Computed values

compound	system	method	remark	reaction energy of the ligand's uptake [eV]
HfF4 (amorphous)	reaction HfBr3* + F* + SiBr4(g) → HfBr4* + SiFBr3(g) at a top Hf atom (originally bonded to 6 F), periodic surface cell, 1.39 nm² in area	RPBE//r²SCAN+rVV10	not checked against measurements; a state may be metastable; one site of one small amorphous model	0.50
AlF3 (amorphous)	reaction Al* + F* + Zn(C2H5)2(g) → Al(C2H5)* + ZnF(C2H5)(g) at a top Al atom (originally bonded to 5 F), periodic surface cell, 1.39 nm² in area	HSE06-D3(BJ)//r²SCAN+rVV10	not checked against measurements; one site of one small amorphous model	0.63
surface-fluorinated α-Al2O3(0001), 10.2 F nm⁻²	reaction AlI2* + F* + SiI4(g) → AlI3* + SiFI3(g) at a top Al atom (originally bonded to 3 F and 3 O), reconstructed surface, 1.37 nm² cell	HSE06-D3(BJ)//r²SCAN+rVV10	not checked against measurements; a state may be metastable; the starting site has a lower form; the surface has many rebuilt forms, and lower ones may exist	0.79
bare β-Ga2O3(010)	reaction Ga* + CH3SH(g) → Ga(SCH3)* + H* (on O) at a top Ga atom (originally bonded to 3 O), 1.37 nm² cell	rev-vdW-DF2//r²SCAN+rVV10	not checked against measurements; the surface is metastable, as it has a lower form	-3.01